Calculated properties

Calculations on a Sr vacancy (V_Sr) in antiferrodistortive strontium titanium oxide (charge -1, spin 1/2, about C1 symmetry, nucleus: Sr with 12 O at 2.63 to 2.88 Å, 2.78 Å from the atom with the most spin) with HSE06 (remark: this charge is never the stable one; some of the distortion may be the host's own; the isotropic part lacks core polarization) yield an isotropic ⁸⁷Sr hyperfine coupling a of 1.24 MHz and an axial ⁸⁷Sr hyperfine coupling b (A∥ = a + 2b) of -0.03 MHz.